Crystal, Symmetry, Case, Theory, Theoretical E_g [eV]
InAl3N4, R3m, "biaxial ε_∥ = +3.6%, (0001) plane", DFT (r2SCAN), 1.83